Calculated properties

[r2SCAN meta-GGA] Sc₂La₂O (P4/mmm): mean imaginary relative permittivity ε″ due to interband transitions in the 800–2500 nm range = 32.9, average 700–1350 nm optical absorption per particle volume for a small spherical nanoparticle in water = 5.5 μm² per μm³, average 400–700 nm optical absorption per particle volume for a small spherical nanoparticle in water = 21.1 μm² per μm³
[r2SCAN+rVV10] SnSb2 (P4/nmm): mean imaginary relative permittivity ε″ due to interband transitions in the 800–2500 nm range = 62.5, average 700–1350 nm optical absorption per particle volume for a small spherical nanoparticle in water = 1.3 μm² per μm³, average 400–700 nm optical absorption per particle volume for a small spherical nanoparticle in water = 4.5 μm² per μm³
[r2SCAN meta-GGA] Ta₂NaCN₂ (P3̄m1): mean imaginary relative permittivity ε″ due to interband transitions in the 800–2500 nm range = 4.8, average 700–1350 nm optical absorption per particle volume for a small spherical nanoparticle in water = 5.9 μm² per μm³, average 400–700 nm optical absorption per particle volume for a small spherical nanoparticle in water = 20.0 μm² per μm³
[r2SCAN+rVV10] InSnS2 (R-3m): mean imaginary relative permittivity ε″ due to interband transitions in the 800–2500 nm range = 6.9, average 700–1350 nm optical absorption per particle volume for a small spherical nanoparticle in water = 9.6 μm² per μm³, average 400–700 nm optical absorption per particle volume for a small spherical nanoparticle in water = 12.1 μm² per μm³
[r2SCAN meta-GGA] PtIr₂Ni₂ (I4/mmm): mean imaginary relative permittivity ε″ due to interband transitions in the 800–2500 nm range = 88.3, average 700–1350 nm optical absorption per particle volume for a small spherical nanoparticle in water = 2.0 μm² per μm³, average 400–700 nm optical absorption per particle volume for a small spherical nanoparticle in water = 9.9 μm² per μm³
[r2SCAN meta-GGA] TaHfC₂ (R3̄m): mean imaginary relative permittivity ε″ due to interband transitions in the 800–2500 nm range = 12.4, average 700–1350 nm optical absorption per particle volume for a small spherical nanoparticle in water = 11.0 μm² per μm³, average 400–700 nm optical absorption per particle volume for a small spherical nanoparticle in water = 17.3 μm² per μm³
[r2SCAN meta-GGA] WTi₂MgN₄ (P6₃/mmc): mean imaginary relative permittivity ε″ due to interband transitions in the 800–2500 nm range = 31.2, average 700–1350 nm optical absorption per particle volume for a small spherical nanoparticle in water = 12.2 μm² per μm³, average 400–700 nm optical absorption per particle volume for a small spherical nanoparticle in water = 13.5 μm² per μm³
[r2SCAN meta-GGA] Li3Pd (Fm-3m): mean imaginary relative permittivity ε″ due to interband transitions in the 800–2500 nm range = 22.8, average 700–1350 nm optical absorption per particle volume for a small spherical nanoparticle in water = 4.9 μm² per μm³, average 400–700 nm optical absorption per particle volume for a small spherical nanoparticle in water = 31.6 μm² per μm³
[r2SCAN meta-GGA] InPtNa₃ (P6̄m2): mean imaginary relative permittivity ε″ due to interband transitions in the 800–2500 nm range = 17.1, average 700–1350 nm optical absorption per particle volume for a small spherical nanoparticle in water = 7.4 μm² per μm³, average 400–700 nm optical absorption per particle volume for a small spherical nanoparticle in water = 44.2 μm² per μm³
[r2SCAN meta-GGA] Ti₁₅ScMg₃N₂₀ (R3m): mean imaginary relative permittivity ε″ due to interband transitions in the 800–2500 nm range = 6.8, average 700–1350 nm optical absorption per particle volume for a small spherical nanoparticle in water = 19.5 μm² per μm³, average 400–700 nm optical absorption per particle volume for a small spherical nanoparticle in water = 12.1 μm² per μm³
[r2SCAN meta-GGA] CdRhBa₂ (P2₁/m): mean imaginary relative permittivity ε″ due to interband transitions in the 800–2500 nm range = 20.3, average 700–1350 nm optical absorption per particle volume for a small spherical nanoparticle in water = 6.9 μm² per μm³, average 400–700 nm optical absorption per particle volume for a small spherical nanoparticle in water = 18.9 μm² per μm³
[r2SCAN meta-GGA] Al₅Ag (P6₃/mmc): mean imaginary relative permittivity ε″ due to interband transitions in the 800–2500 nm range = 114.0, average 700–1350 nm optical absorption per particle volume for a small spherical nanoparticle in water = 1.1 μm² per μm³, average 400–700 nm optical absorption per particle volume for a small spherical nanoparticle in water = 3.9 μm² per μm³
[r2SCAN meta-GGA] V₂U₂C₃ (C2/m): mean imaginary relative permittivity ε″ due to interband transitions in the 800–2500 nm range = 41.9, average 700–1350 nm optical absorption per particle volume for a small spherical nanoparticle in water = 4.6 μm² per μm³, average 400–700 nm optical absorption per particle volume for a small spherical nanoparticle in water = 12.5 μm² per μm³
[r2SCAN meta-GGA] InTl (I4₁md): mean imaginary relative permittivity ε″ due to interband transitions in the 800–2500 nm range = 56.6, average 700–1350 nm optical absorption per particle volume for a small spherical nanoparticle in water = 2.0 μm² per μm³, average 400–700 nm optical absorption per particle volume for a small spherical nanoparticle in water = 7.3 μm² per μm³
[r2SCAN meta-GGA] Sc₆ZnS₄ (Cmcm): mean imaginary relative permittivity ε″ due to interband transitions in the 800–2500 nm range = 31.8, average 700–1350 nm optical absorption per particle volume for a small spherical nanoparticle in water = 7.0 μm² per μm³, average 400–700 nm optical absorption per particle volume for a small spherical nanoparticle in water = 31.3 μm² per μm³
[r2SCAN meta-GGA] LuAu3In2 (P-3m1): mean imaginary relative permittivity ε″ due to interband transitions in the 800–2500 nm range = 64.8, average 700–1350 nm optical absorption per particle volume for a small spherical nanoparticle in water = 2.7 μm² per μm³, average 400–700 nm optical absorption per particle volume for a small spherical nanoparticle in water = 15.2 μm² per μm³